Simulation summary

- AuSbS2 in C2/c: PBE direction-averaged hole mass mh (harmonic mean) 1.306 m₀